First-principles data

At the r²SCAN level, layered hexagonal Al₀.₈₃Sc₀.₁₇N alloyed with In (8.33% of the cation sublattice), flat layers imposed (zero pressure, one Al₃₆Sc₈In₄N₄₈ SQS) (remark: not checked against measurements) shows a lattice constant a of 3.398 Å and a lattice constant c of 4.301 Å.

According to ωB97M-V/C-PCM//B3LYP-D4, the aqueous cleavage of the Si-O bond of SiH2(SiH3)-OH (a cluster model of silicon) by HF2⁻ (explicit solvation by 3 further H2O, 1 mol dm⁻³ etchant, by an associative mechanism) (remark: this method missed its lab check) has a Gibbs energy barrier at 25 °C (largest rise from the reactants or any minimum reached first) of 57.9 kJ/mol and a log10 of the Eyring rate per bond in s⁻¹ (25 °C, 1 mol/L of etchant) of 2.6.

According to BEEF-vdW on rev-vdW-DF2 geometries, an ordered monolayer of the phosphonic acid C6H7O3P (R-PO(OH)2 → RPO3* + H2, R = phenyl) on bare Ru(0001) (3.17 molecules per nm², 1 per cell) (remark: this kind of calculation missed its lab check; such changes were mostly too negative) has a change in work function on coating of -1.03 eV.

At the BEEF-vdW on rescaled rev-vdW-DF2 geometries level, one zirconium atom incorporated on the nickel sublattice of NiAl at 0.2 Å below the Al/Ni-terminated (110) face (remark: the same calculation in rev-vdW-DF2 missed its lab check on pure metals) shows a substitution energy (Zr taken from solid Zr, Ni returned to ferromagnetic solid Ni) of 1.03 eV and a segregation energy (from the like site 4.2 Å deep, negative if this site is favored) of -1.39 eV.

According to PBEsol on HSE06 geometries, the C_La defect in hexagonal La₂O₃ (charge +3, spin 1, about C1 symmetry, nucleus: La with 7 O at 2.35 to 2.77 Å, 2.77 Å from the atom with the most spin) (remark: a lower, rearranged state exists; not fully relaxed) has a net spin on the atom (in its Voronoi cell) of -0.009 electrons.

According to r2SCAN+rVV10, antipolar Pbca ZrO₂ with a cation-site Sn fraction of 3.12% and an uncompensated O-site vacancy fraction of 1.56% (zero pressure, one Zr₃₁SnO₆₃ SQS) has an effective coordination number of Sn of 5.9, a mean bond length of Sn of 2.314 Å, an effective coordination number of Zr of 6.8, a mean bond length of Zr of 2.147 Å, an effective coordination number of O of 3.4 and a mean bond length of O of 2.147 Å.

According to r2SCAN+rVV10 with PBEsol's Born charges and ε∞, Si-substituted anatase TiO₂ (1 Si on Ti sites per 8 formula units) (monodomain epitaxial (101) film, misfit strain 0%, P4̄2m symmetry, ideal anatase cell setting, at 0 K and constant strain) (remark: this method missed its lab check) has a permittivity between fields of ±1 MV/cm (normal to the film) of 40.3, a polarization induced by 1 MV/cm (normal to the film, in the stiffer sense) of 3.46 μC/cm² and an energy density stored at 1 MV/cm (normal to the film, in the stiffer sense) of 1.72 J/cm³.

According to r2SCAN+rVV10, a surface Mo atom (bonded to H and 10 Mo, and to Al of the adsorbate; 0.1 Å above the adsorbate-free surface's top heavy atom) beside reacted AlHMe2 (split into CH3Al (on Mo), H (on Mo) and CH3 (on Mo)) on adsorbate-free Mo(110) (adsorbed at a surface density of 0.89 × 10¹⁴ per cm²) (remark: other products may be lower) has a bond length Mo-H of 1.94 Å, a shortest bond length Mo-Mo of 2.68 Å, a longest bond length Mo-Mo of 3.17 Å and a bond length Mo-Al (to the adsorbate) of 2.94 Å.

At the rev-vdW-DF2 level, the reaction Ti(NH2)I4* → TiI4* + NH2* on N/Ti-terminated TiN(100) (remark: this method puts whole depositions too far uphill; an adsorbed state has a lower form, perhaps behind a barrier) shows a reaction energy (each species adsorbed separately) of 1.85 eV.

According to HSE06, Se on Si's site next to Se on Si's site in diamond cubic Si (space group Fd-3m) (net spin 1 μB at charge +1 and 0 μB at charge 0) (remark: depends on the cell's size; such barriers missed their lab check, and real ones can be far lower) has a Marcus capture barrier (electron capture at charge +1) of 0.24 eV.

According to a collision-limit estimate on r2SCAN-D4//PBE0-D3(BJ), the gas-phase reaction BCl3(NH2Me) → BCl3 + MeNH2 (remark: not checked against measurements) has a log10 of an upper bound on the high-pressure rate constant in s⁻¹ (200 °C) of 5.0, a log10 of an upper bound on the high-pressure rate constant in s⁻¹ (300 °C) of 7.3 and a log10 of an upper bound on the high-pressure rate constant in s⁻¹ (400 °C) of 8.9.

At the r2SCAN on HSE06 geometries level, the Fe_Hf defect in monoclinic HfO₂ (space group P2₁/c) (charge -2, spin 2, about C1 symmetry, nucleus: Fe with 6 O at 2.09 to 2.32 Å, part of the defect and with the most spin) (remark: transition-metal guests' couplings missed their lab check; the orbital term is left out, and may be large) shows an isotropic ⁵⁷Fe hyperfine coupling a of -18.7 MHz and an axial ⁵⁷Fe hyperfine coupling b (A∥ = a + 2b) of 5.34 MHz.

At the HSE06-D3(BJ)//r2SCAN+rVV10 level, the reaction Ru(chd)(CO)3 → Ru(chd)(CO)2* + CO (Ru(chd)(CO)3 = tricarbonyl(1,3-cyclohexadiene)ruthenium) on amorphous Al₂O₃ surface with an OH density of 7.2 nm⁻² (simulation cell cross-section 1.11 nm²) (remark: r2SCAN+rVV10 missed its lab check on barriers; one patch of a glass that a learned potential made; other bonds change too; the slab has a lower form) shows an activation barrier (from the adsorbed state) of 1.60 eV and a transition-state energy (relative to the separated reactants) of 0.61 eV.

At the r2SCAN-D4//ωB97M-V level, the gas-phase reaction BiH2(iPr) → BiH3 + propene (remark: not checked against measurements) shows an activation enthalpy at 298 K (one step) of 188.8 kJ/mol.

At the r2SCAN+rVV10 level, monoclinic P21/c ZrO₂ doped with 6.25% Ti on the cation sites (in-plane cell vectors of the polar phase's (001) plane scaled by -3% biaxial strain, own orientation of lowest energy, one special quasi-random Zr₃₀Ti₂O₆₄ cell) shows a monoclinic angle of 97.4 degrees, a volume per cation site of 33.34 Å³ and a mean in-plane stress (positive if tensile) of -13.6 GPa.

At the rev-vdW-DF2//r2SCAN+rVV10 level, the removal of one surface atom as Ni(g) on initially bare Ni(100), after adsorbing 1.0 H per nm² (0.96 nm² cell) (remark: not checked against measurements; an upper bound) shows a removal energy (at the easiest site found, with any ligands taken from the surface) of 5.45 eV.

According to harmonic transition-state theory on RPBE//rev-vdW-DF2, the elementary step *PO → *O + *P on the Ni/Si-terminated (111) surface of NiSi (remark: no saddle, as the path falls straight to the products) has a log10 of the forward rate constant in s⁻¹ (200 °C) of 8.4, a log10 of the forward rate constant in s⁻¹ (300 °C) of 9.1, a log10 of the forward rate constant in s⁻¹ (400 °C) of 9.7 and a log10 of the backward rate constant in s⁻¹ (300 °C, per site at unit coverages) of 2.9.

At the HSE06-D3(BJ)//r2SCAN+rVV10 level, the etch step *AsH + HCl(g) → Cl (on 2 Ga) + *AsH-H (HCl splitting its H-Cl bond) on GaAs(100)-(2×2), ending in As dimers with one H each (1.28 nm^2 surface supercell) (remark: not checked against measurements) shows an adsorption energy before reaction (negative if bound) of -0.38 eV and a reaction energy (from the separated reactants to the product) of -0.57 eV.

At the optB88-vdW//r2SCAN+rVV10 level, the reaction O-H* + HfCp2Cl2 → O-Hf(C5H5)Cl2* + CpH (HfCp2Cl2 = dichlorobis(cyclopentadienyl)hafnium) at a full inhibitor layer of (dimethylamino)trimethylsilane (bound by SiMe3(NMe2) + H* → SiC3H9* + C2H7N; 2.8 per nm²) on amorphous SiO₂ surface with an OH density of 4.1 nm⁻² (simulation cell cross-section 1.45 nm²) (remark: not checked against measurements; one patch of a glass that a learned potential made; the slab has a lower form) shows a reaction energy (from the separated reactants to the separated products) of 0.56 eV.

At the scalar-relativistic PBE0 level, an isolated pair of neutral Tc and Ta atoms (lowest electronic state found, head-on collision, by centre-of-mass energy) (remark: not checked against measurements) shows a distance of closest approach (at 300 eV) of 0.933 Å, a distance of closest approach (at 1000 eV) of 0.709 Å and a distance of closest approach (at 3000 eV) of 0.523 Å.

According to PBEsol with a finer k-mesh on r2SCAN+rVV10 geometries, a shorted metal-ferroelectric-metal structure of Pca2_1 Hf₀.₅Zr₀.₅O₂(001) with Ir(110) as top and bottom electrodes (8 cation planes thick, ordered alloy, fcc Ir strained to fit the film, abrupt single-domain model, polarization counted from cubic fluorite, polarized from bottom to top, with one O vacancy in the outermost layer at the bottom interface, one per 79 Å², neutral cell) (remark: not checked against measurements) has a vacancy formation energy (relative to O2 at 0 K, uncorrected) of 3.16 eV.

According to PBE0-D3(BJ)//ωB97X-D3(BJ), gaseous SiMe2(CF3) (name: dimethyl(trifluoromethyl)silicon) (remark: not checked against measurements) has a vertical ionization energy of 8.37 eV, an adiabatic ionization energy of 7.27 eV, a vertical electron affinity of 0.90 eV and an anion vertical detachment energy of 2.19 eV.

At the HSE06 on r2SCAN geometries level, an O atom (bonded to 2 In and 1 Ga; 3.33 Å from the defect) at interstitial H (charge -1; as a hydroxyl; nearest metals Ga at 2.4 Å, In at 2.7 Å, In at 2.8 Å, In at 2.8 Å and In at 3.2 Å) in amorphous InGaO_x (In/Ga = 2/1) (remark: such values missed their lab check; a learned potential made the glass; it may ionize in a larger cell; metals trap two of the electrons, and in HSE06 such forms are almost never as stable as charge +1) shows a quadrupole coupling C_Q of ¹⁷O of 5.89 MHz.

According to transition-state theory on r2SCAN+rVV10, Mo(CO)6 adsorbed on a full inhibitor layer of 2,2,6,6-tetramethyl-3,5-heptanedione (enol) (bound by Hthd → C11H19O2* + ½ H2; 1.3 per nm²) on bare W(110) (1.48 nm² cell, gas at 10 Pa) (remark: not checked against measurements; it binds more strongly between the inhibitors; its electronic state is in doubt; with estimated vibrations) has a log10 of the equilibrium fractional coverage by the intact molecule, ignoring reactions (250 °C) of -8.2.

According to scalar-relativistic r2SCAN, a pair of neutral Ti and As atoms in vacuum (lowest-lying state found, rV(r)/(Z_1Z_2) in atomic units) (remark: not checked against measurements; r2SCAN's free Ti atom has a configuration that isn't the lowest in CCSD(T)) has a screening function (0.9 Å apart) of 0.0145, a screening function (1 Å apart) of 0.0103, a screening function (1.1 Å apart) of 0.00717, a screening function (1.2 Å apart) of 0.00498, a screening function (1.3 Å apart) of 0.00344 and a screening function (1.4 Å apart) of 0.00229.

According to HSE06 on r2SCAN+rVV10 geometries, non-polar orthorhombic (Pbcn) Hf0.5Zr0.5O2 with Sc on 6.25% of the cation sites and F on 3.12% of the anion sites (stress-free, one quasi-random Hf15Zr15Sc2O62F2 cell) (remark: not checked against measurements) has a calculated band gap (counting any defect levels) of 6.23 eV.

According to LAK on r2SCAN geometries, an O atom (bonded to 2 In and 1 Zn; 3.23 Å from the defect) at an O vacancy holding one H (charge +1; as H on metal; the missing O was bonded to 1 In, 1 Ga and 1 Zn; nearest metals Zn at 1.9 Å, Ga at 2.0 Å, In at 2.2 Å, Ga at 2.6 Å and Ga at 2.9 Å) in a-InGaZnO₄ (remark: such values missed their lab check; a learned potential made the glass) has a quadrupole coupling C_Q of ¹⁷O of 5.27 MHz.

According to PBE0-D3(BJ)//ωB97X-D3(BJ), the removal of SH from gaseous PCl₂(SH) to leave PCl₂ (remark: not checked against measurements) has a bond dissociation energy at 0 K of 2.61 eV.

According to HSE06-D3(BJ)//r2SCAN+rVV10, the reaction O-H* + MoCl5 → O-MoCl4* + HCl at a full inhibitor layer of (dimethylamino)trimethylsilane (bound by SiMe3(NMe2) + H* → SiC3H9* + C2H7N; 2.7 per nm²) on amorphous WO₃ with 4.1 OH/nm² (model of the native oxide on W) (simulation cell cross-section 1.46 nm²) (remark: not checked against measurements; a product has no bond to the surface, and might desorb; a surface atom is drawn up, over an unknown barrier; its electronic state is in doubt; may be too low, as electrons probably enter the slab's coarsely sampled conduction band; one patch of a glass that a learned potential made) has a reaction energy (from the separated reactants to the adsorbed products) of -0.38 eV and a reaction energy (from the separated reactants to the separated products) of -0.23 eV.

At the RPBE level, fcc Rh Σ9 (221)[11̄0] symmetrical tilt grain boundary with S impurity (area per solute atom of 0.87 nm²) (remark: the same calculation in r2SCAN missed its lab check) shows a segregation energy from a substitutional site in bulk Rh (negative if bound) (most stable site) of -1.48 eV.

At the PBE0-D3(BJ)/SMD//B3LYP-D4 level, the aqueous-phase Br₂ oxidation of the Si(OH)₃-SiH₃ cluster model of Si at its Si-Si bond (single-step oxidation in 1 M etchant, 3 extra water molecules treated explicitly) (remark: this method missed its lab check) shows a Gibbs energy of the transition state relative to the separated reactants (2 Si-Br bonds form, Si-Si breaks and Br-Br breaks, 25 °C) of 54.9 kJ/mol and a Gibbs energy of the product complex relative to the separated reactants (25 °C) of -331.7 kJ/mol.

At the RPBE//rev-vdW-DF2 level, splitting of Ir(CH₂CHCH₂)₃* into co-products Ir(CH₂CHCH₂)₂* and CH₂CHCH₂* on the (211) face of iridium shows an activation barrier from the adsorbed reactant of 0.16 eV and an energy of the transition state relative to the gas-phase reactant of -2.70 eV.